NbSnS₄ [P2/m], P = 4 GPa; PBE+D3(BJ); lattice parameter along the a axis 5.311 angstrom; b-axis lattice constant 3.441 angstrom; c-axis length 6.360 angstrom; volumetric mass density 4.855 g/cm³; mean nearest-neighbour distance 2.473 angstrom; average of the 6 shortest interatomic distances from the Nb site 2.460 angstrom
Ti6TaVC4 [Cm], at 3 GPa; PBE; lattice parameter along the a axis 10.43 angstrom; b-axis lattice constant 6.005 angstrom; c-axis length 6.017 angstrom; volumetric mass density 6.101 g/cm³; mean nearest-neighbour distance 2.071 angstrom; shortest Ti–neighbor distance in the first coordination shell 2.077 angstrom